Computed values

Within MACE-MPA-0 (machine-learned potential), Hf5Ru4Ni in P4/mmm, #123 is found to have a frequency of the lowest Γ-point optical mode (negative values denote imaginary frequencies) of 40.39 cm^-1.
Within PET-OMat-S (machine-learned potential), Rh2ZnB in Cmcm, #63 is found to have a frequency of the lowest Γ-point optical mode (negative values denote imaginary frequencies) of 110.1 cm^-1.
ScHfSn in P4/nmm was studied in PBEsol, where its frequency of the lowest Γ-point optical mode (negative values denote imaginary frequencies) equals 85.59 cm^-1.
Within PET-OMat-S (machine-learned potential), CoTi2Ge2 in P4/mbm, #127 is found to have a frequency of the lowest Γ-point optical mode (negative values denote imaginary frequencies) of 64.97 cm^-1.
Within PBEsol, Ca6ZnGa in I4/mmm is found to have a frequency of the lowest Γ-point optical mode (negative values denote imaginary frequencies) of 55.57 cm^-1.
Ga3AlP3Sb in R3m, #160 was studied in MACE-MPA-0 (machine-learned potential), where its frequency of the lowest Γ-point optical mode (negative values denote imaginary frequencies) equals 47.61 cm^-1.
Mg3NiIn3Ge2 in P-62m, #189 was studied in PBEsol, where its frequency of the lowest Γ-point optical mode (negative values denote imaginary frequencies) equals 69.42 cm^-1.
Within PET-OMAD-S (machine-learned potential), InAl3P3Sb in R3m, #160 is found to have a frequency of the lowest Γ-point optical mode (negative values denote imaginary frequencies) of 43.86 cm^-1.
ZnTiO3 in Cmc21, #36 was studied in PBEsol, where its frequency of the lowest Γ-point optical mode (negative values denote imaginary frequencies) equals 47.72 cm^-1.
Within PBEsol, CaIrB in C2/m, #12 is found to have a frequency of the lowest Γ-point optical mode (negative values denote imaginary frequencies) of 53.22 cm^-1.
Ag8Sb in I4/mmm, #139 was studied in MACE-MPA-0 (machine-learned potential), where its frequency of the lowest Γ-point optical mode (negative values denote imaginary frequencies) equals 67.57 cm^-1.
Within MEAM (force field), FeCoNi3 in I4mm, #107 is found to have a frequency of the lowest Γ-point optical mode (negative values denote imaginary frequencies) of 104.2 cm^-1.
Within PBEsol, MgScAu2Si2 in P-6m2 is found to have a frequency of the lowest Γ-point optical mode (negative values denote imaginary frequencies) of 77.91 cm^-1.
Within PBEsol, Hf4CuZn3 in P4/mmm, #123 is found to have a frequency of the lowest Γ-point optical mode (negative values denote imaginary frequencies) of 59.85 cm^-1.
Within PET-MAD-S 1.6 (machine-learned potential), ordered Ba0.5Sr0.5Ge in Pmc21, #26 is found to have a frequency of the lowest Γ-point optical mode (negative values denote imaginary frequencies) of 59.26 cm^-1.
Sc4NbCo5 in P4/mmm was studied in PET-OMat-S (machine-learned potential), where its frequency of the lowest Γ-point optical mode (negative values denote imaginary frequencies) equals 59.65 cm^-1.